compound	system	functional	remark	result
interstitial H near the β-Ga2O3(010)/a-SiO2 interface	amorphous SiO2 layer, 3.4 Å away from interface 1, bonded to 1 oxygen when the charge is +1 and to 1 silicon when it is -1	HSE06	one site in one model; this method missed its lab check	a_iso (1H, atom with the most spin, q = 0) 1453.3 MHz
amorphous 2:1:3 indium-gallium-zinc oxide	O atom (bonded to 3 In and 1 Zn; 3.31 Å from the defect) at an O vacancy (charge 0; the missing O was bonded to 3 In and 1 Zn; nearest metals In at 1.7 Å, Zn at 1.9 Å, In at 2.5 Å, In at 2.6 Å and In at 3.2 Å)	r2SCAN	such values missed their lab check; a learned potential made the glass; includes a lasting rearrangement of the glass	C_Q (e²qQ/h) of ¹⁷O 1.48 MHz; electric-field-gradient (EFG) asymmetry η 0.72